Calculated properties

amorphous In-Ga-Zn-O (In:Ga:Zn = 5:1:6), O atom (bonded to 2 In and 2 Zn; 3.17 Å from the defect) at an O vacancy (charge 0; the missing O was bonded to 3 In and 1 Zn; nearest metals Zn at 1.6 Å, In at 2.1 Å, In at 2.3 Å, In at 2.8 Å and In at 2.9 Å); HSE06 on r²SCAN geometries (remark: such values missed their lab check; a learned potential made the glass); ¹⁷O quadrupole coupling constant (C_Q) 2.31 MHz